First-principles data

Task: estimate the ωB97M-V/SMD//B3LYP-D4 result for the second transition state in the aqueous cleavage of the In-P bond of In(OH)2(H2O)-PH2 (a cluster model of InP) by OH⁻ (1 further explicit water, etchant at 1 mol/L, hydrolysis; at this point: H transfer).
Answer: intrinsic atomic orbital (IAO) charge on the In center 1.56 e and IAO charge q(P) of the leaving atom -0.47 e